Formula & Space group & System & measured & Method & Result \\
\hline
2H-SnS2 & P-3m1 & sheet, 1 layer & SnS2 (P-3m1): ionisation energy 6.54 eV & HSE06@PBE & ionization energy 7.31 eV \\
alpha-SnO & - & 2D form, 5 layers & SnO (P4/nmm): electron affinity 3.8 eV (printed film about 4 nm thick, UPS) & PBEsol+D3(BJ) & CBM depth below vacuum 4.10 eV \\